Calculated properties

formula; space group; system; method; remark; result
hexagonal La₂O₃(0001) hydroxylated to 10.0 OH groups/nm²; -; "surface O atom (bonded to 3 La, and to Si of the adsorbate; 0.1 Å below the adsorbate-free surface's top heavy atom) beside reacted SiH2I2 (split into H2ISi (on O) and I (on La)), coverage 0.83 per nm²"; r²SCAN ΔSCF on r²SCAN+rVV10 geometries; "its lab check passed, but had no case like this; one of several forms of this termination; the surface is metastable, as it has a lower form; other products may be lower; a little less sure, as it converged slowly"; E_B(O 1s) (adsorbate-free surface E_vac = 0, calibrated to one experimental line) 533.92 eV
non-crystalline In–Ga–Zn oxide with [In]:[Ga]:[Zn] = 1:4:1; -; "O atom (bonded to 1 In, 2 Ga and 1 Zn; to 1 In, 1 Ga and 1 Zn without the defect; 3.13 Å from the defect) at an O vacancy (charge 0; the missing O was bonded to 3 Ga; nearest metals Ga at 1.5 Å, Ga at 1.6 Å, Ga at 2.6 Å, Ga at 3.5 Å and Zn at 3.5 Å)"; LAK on r²SCAN geometries; "such values missed their lab check; a learned potential made the glass"; ¹⁷O NMR quadrupolar coupling parameter C_Q 2.43 MHz
zinc blende Si₀.₅Ge₀.₅; -; F interstitial adjacent to the O interstitial (Fᵢ–Oᵢ), an ordered alloy, charge +1, Cs symmetry, local vibrational mode: the highest of 5, mainly a stretch of Si-O; r2SCAN; -; "mode frequency (harmonic) 973 1/cm; harmonic wavenumber for a supercell of 64 lattice sites with single-k-point sampling 969 1/cm; harmonic frequency ω with the defect oxygen atom labeled as ¹⁸O instead of ¹⁶O 934 1/cm; harmonic frequency with one ²⁸Si atom 1.61 Å from the defect's O replaced by ³⁰Si 964 1/cm"
rhombohedral InSe; -; substitutional Te impurity at the Se site (Te_{Se}), on the 3a site with 3 In neighbours at a mean 2.65 Å; r²SCAN+rVV10; -; QTAIM charge of the Te atom with the defect in the 0 charge state -0.51 e
Si; -; N at a substitutional site adjacent to the C interstitial (N_{Si}–Cᵢ), net spin 1 μB at charge 0 and 0 μB at charge -1; DD-r²SCAN; such values missed their lab check; "structural relaxation energy of the q = 0 state from the atomic positions of the q = -1 state 0.17 eV; Huang–Rhys S of the final charge state 0 after a vertical transition at the geometry of charge state -1 5.7; effective phonon energy ħΩ in charge state 0, along the 0/-1 configuration coordinate 30 meV; structural relaxation energy of the q = -1 state from the atomic positions of the q = 0 state 0.15 eV; Huang–Rhys S of the final charge state -1 after a vertical transition at the geometry of charge state 0 4.8; effective phonon energy ħΩ in charge state -1, along the 0/-1 configuration coordinate 32 meV"
the transition state of the gas-phase protolysis SiH2I2 + PH3 → PH2SiHI2 + H2; -; singlet path; ωB97X-D3(BJ); -; "magnitude of the imaginary vibrational frequency 1634 1/cm; d(H–P) of the additional bond between the reactants 2.17 Å; Mayer bond order of the additional H–P bond between the two reactants 0.14; Hirshfeld group charge Q of the atoms originating from the first reactant -0.23 e"
amorphous In-Ga-Zn oxide (In:Ga:Zn = 2:1:2); -; "In atom (neighbours O at 2.04, 2.15, 2.30, 2.34 and 2.39 Å; H at 1.85 Å; nearest metal Zn at 3.03 Å; 1.85 Å from the defect) at an O vacancy holding two H (charge 0; as two H on metals; the missing O was bonded to 2 In and 1 Zn; nearest metals Zn at 2.0 Å, In at 2.1 Å, Zn at 2.9 Å, In at 3.1 Å and Zn at 3.4 Å)"; r2SCAN; "such values missed their lab check, which had only other elements; a learned potential made the glass; includes a lasting rearrangement of the glass"; "¹¹⁵In quadrupolar coupling constant C_Q -386 MHz; EFG asymmetry parameter η 0.45"
theta-Al₂O₃; -; substitutional Hf impurity at the Al site adjacent to an Al vacancy defect (Hf_{Al}–v_{Al}), charge +1, spin 3/2, on the Al site with 4 O at a mean 1.77 Å and the Al site with 4 O at a mean 1.77 Å, about Cs symmetry, nucleus: Al with 6 O at 1.87 to 2.00 Å, 1.89 Å from the atom with the most spin, mean of 2 alike; HSE06; the ground state is unsure; "quadrupole coupling constant C_Q(²⁷Al) 3.18 MHz; EFG asymmetry parameter η 0.43; net spin within the atom's Voronoi cell -0.005 electrons; PAW-sphere s spin population of the atom -0.003 electrons; p-orbital spin population in the atom's PAW sphere -0.004 electrons; N_d↑ − N_d↓ in the atom's PAW sphere -0.001 electrons"
Na_W in a-Ru₄₆W₂₈N₂₆; -; mean over sites; r2SCAN; a learned potential made the glass; "Bader partial charge of sodium 0.79 e; Bader volume of Na 6.7 Å3; magnetic moment of the sodium atom, m(Na) 0 Bohr magnetons; nearest-neighbor distance of Na 2.16 Å"
adsorbate-free Ta(110); -; "reaction Me* → CH2* + H* (ligand's decomposition on a metal; following CH4 → Me* + H), 1.23 nm² cell"; transition-state theory on RPBE//r²SCAN+rVV10; -; "log10 of k in 1/s for the activated step at a temperature of 100 °C 8.3; log10 of k in 1/s for the activated step at a temperature of 200 °C 9.2; log10 of k in 1/s for the activated step at a temperature of 300 °C 9.8; log10 of k in 1/s for the activated step at a temperature of 400 °C 10.2"
water-solvated [Hf(H₂P₂O₇)(OH)₂(H₂O)₄] complex; -; "capped trigonal prismatic, singlet, ligand bound by 1 phosphoryl O, protonated at phosphoryl O ×2; ligand, in any protonation state: pyrophosphate"; B3LYP-D4/C-PCM with 12 explicit outer waters; -; "avg. d(Hf–O_phosphoryl) 2.149 Å; mean hafnium–oxygen distance for coordinated OH⁻ 2.059 Å; mean Hf–O(aqua) distance 2.249 Å; hydrogen-bond number N_HB (donor: solute, acceptor: outer waters) 6; number of hydrogen bonds donated to the solute by outer-shell water molecules 6"
amorphous SiO₂ surface with 4.1 OH groups per nm²; -; "band of the C-C stretch of CH3 bonded to C (mixed with the N-C stretch of CH2 bonded to C and N; the lower in wavenumber of 2 such; 2 modes per cell) at the reacting site after the step O-H* + O-Hf(NEtMe)3* → (O)2Hf(NEtMe)2* + HNEtMe (earlier: Hf(NEtMe)4 binds at O-H and loses NEtMe as HNEtMe), 1.5 nm² cell"; rev-vdW-DF2; "such values missed their lab check in r2SCAN+rVV10; one small patch, and a learned potential made the glass; the product may have lower forms"; mean harmonic wavenumber weighted by IR intensity 876 1/cm
isolated Ti adatom at the B-type step (triangular microfacet) on Hf(0001); -; -; transition-state theory on r²SCAN+rVV10 with PBEsol's prefactor; "this method missed its lab check on barriers; functionals disagree on its spin; the slab's magnetism may be an artefact; the prefactor is assumed, and may be tenfold off"; "single-path rate of adatom descent at the step via atomic exchange at 25 °C 8900 s⁻¹; single-path rate of adatom descent at the step via atomic exchange at 100 °C 430000 s⁻¹; single-path rate of adatom descent at the step via atomic exchange at 250 °C 3.7e+07 s⁻¹; single-path rate of adatom descent at the step via atomic exchange at 400 °C 4.3e+08 s⁻¹"
Zn4SeS3; P-43m; Ta on Zn's site, an ordered alloy; HSE06; -; most positive stable charge 3 e
gaseous ZnMe(iBu); -; name: isobutyl(methyl)zinc; binary-encounter-Bethe (BEB) theory on G0W0 levels//ωB97X-D3(BJ); not checked against measurements; "total ionization cross section at an incident electron energy of 70 eV 18.1 Å²; total ionization cross section at an incident electron energy of 100 eV 17.8 Å²; total ionization cross section at an incident electron energy of 200 eV 14.5 Å²; total ionization cross section at an incident electron energy of 500 eV 8.86 Å²; total ionization cross section at an incident electron energy of 1000 eV 5.51 Å²"
amorphous InGaZnO4 of low density (5.53 g/cm³); -; "In atom (bonded to 5 O; 2.97 Å from the defect) at an O vacancy with one H 2.5 Å away (charge -1; as H on metal; the missing O was bonded to 4 In; the metals nearest to the vacant site are In at 1.9 Å, In at 2.0 Å, In at 2.5 Å, In at 2.7 Å and Ga at 3.6 Å)"; LAK on r²SCAN geometries; "such values missed their lab check, which had only other elements; a learned potential made the glass; metals trap two of the electrons, and in HSE06 such forms are almost never as stable as charge +1; includes a lasting rearrangement of the glass; the sign means little, as η is near 1"; ¹¹⁵In quadrupolar coupling constant C_Q -287 MHz